Calculated properties

## (01-12) B4 Ga3 O12 Sr1 surface [R32, #155], top layer half a layer of O, then GaB, half a layer of O and O
r²SCAN results
workfunction: 6.6 eV

## B2 Ca1 Ge1 O6 [R-3, #148], B monovacancy (V<sub>B</sub>)
r2SCAN with HSE06 band edges results
zero-phonon line for electron capture in charge state +1: 3.48 eV
relaxation energy for electron capture in charge state +1: 2.78 eV
avg. phonon energy (e⁻ capture at q = +1): 54 meV
lower limit on the Huang–Rhys factor for electron capture by a center of charge +1: 51.5
classical barrier for nonradiative electron capture in the +1 charge state: 0.04 eV

## S3 Se1 Zn4 [R3m, #160], Se monovacancy (V<sub>Se</sub>), under the most favorable growth conditions for the defect
r2SCAN with HSE06 band edges results
remark: further charges may be stable
defect formation energy at the valence band maximum (q = +2): -0.46 eV
defect formation energy at the valence band maximum (q = +1): 1.03 eV
defect formation energy at the valence band maximum (q = 0): 1.50 eV
defect formation energy at the valence band maximum (q = -1): 3.98 eV
defect formation energy at the valence band maximum (q = -2): 6.28 eV

## (111) Heusler Co<sub>2</sub>FeGe surface [Fm-3m, #225], top layer half a layer of Ge, then Co
r²SCAN results
workfunction: 4.7 eV

## Ba2 Li1 N4 Re1 [P2<sub>1</sub>/m, #11], K atom occupying a Ba lattice site (K<sub>Ba</sub>), 2e Wyckoff site, (x, y, z) = (0.69, 0.25, 0.42)
r2SCAN with HSE06 band edges results
remark: further charges may be stable
number of unpaired electrons (q = 0): 1
number of unpaired electrons (q = -1): 0.00

## (0001) As6 Hf4 O24 Sr1 surface [R-3, #148], top layer Hf, then 3 O
r²SCAN results
calculated surface band gap: 4.87 eV

## (100) Ge4 Sr3 Zn4 surface [Immm, #71], top layer Ge4 Sr3 Zn4, then Ge4 Sr3 Zn4
r²SCAN results
average surface stress (f<sub>xx</sub> + f<sub>yy</sub>)/2 (positive in tension): 0.9 N/m

## (10-14) Ag1 Co1 F3 surface [R-3c, #167], top layer F, then AgCoF, from the bulk band edges
r2SCAN+U results
IP: 6.6 eV